Computed values

r2SCAN with semicore states run on amorphous In-Zn-O with In:Zn = 5:1, without defects (remark: such values missed their lab check; a learned potential made the glass) finished: highest average absolute ⁶⁷Zn quadrupole coupling constant C_Q of 7 quenched models = 24.1 MHz, 1σ scatter of the mean quadrupole coupling constant magnitude C_Q of ⁶⁷Zn over 7 quenched samples = 1.8 MHz
r2SCAN with semicore states run on amorphous In-Zn-O with In:Zn = 2:1, 24 Zn atoms, melt-quench model no. 5, without defects (remark: such values missed their lab check; a learned potential made the glass) finished: site-averaged absolute value of C_Q for ⁶⁷Zn (all Zn sites) = 22.7 MHz, average magnitude of C_Q(⁶⁷Zn) for the 17 Zn atoms bonded to 4 O = 23.9 MHz, average magnitude of C_Q(⁶⁷Zn) for the 7 Zn atoms bonded to 5 O = 19.6 MHz
r²SCAN run on amorphous Ga-Zn oxide (Ga:Zn = 1:2), defect-free (remark: such values missed their lab check; a learned potential made the glass) finished: highest average absolute ⁶⁷Zn quadrupole coupling constant C_Q of 7 quenched models = 25.9 MHz, 1σ scatter of the mean quadrupole coupling constant magnitude C_Q of ⁶⁷Zn over 7 quenched samples = 2.0 MHz, gallium-71 mean absolute C_Q (average of 7 quenched samples) = 15.2 MHz, average magnitude of the ⁷¹Ga quadrupole coupling constant C_Q, minimum of 7 quenched samples = 14.0 MHz, gallium-71 mean absolute C_Q (max of 7 quenched samples) = 16.8 MHz, 1σ variation of the mean ⁷¹Ga C_Q magnitude across 7 quenched samples = 1.0 MHz
LAK on r2SCAN geometries run on amorphous In-Zn-O with In:Zn = 1:5, 60 Zn atoms, melt-quench model no. 5, without defects (remark: such values missed their lab check; a learned potential made the glass) finished: site-averaged absolute value of C_Q for ⁶⁷Zn (all Zn sites) = 19.3 MHz, average magnitude of C_Q(⁶⁷Zn) for the 52 Zn atoms bonded to 4 O = 20.1 MHz, average magnitude of C_Q(⁶⁷Zn) for the 8 Zn atoms bonded to 5 O = 13.7 MHz